Simulation summary

We ran r2SCAN+rVV10 on Mn2BaO4 [P2_1/c, #14] and found that its shear modulus μ is 47 GPa and its tensile modulus is 122 GPa.